With r2SCAN+rVV10, we obtain for CsPbPSe4 (P21/m) an electric field gradient (EFG) V_zz at phosphorus nuclei of 0.35 ×10²¹ V/m² and an electric field gradient asymmetry η at the phosphorus nucleus of 0.41.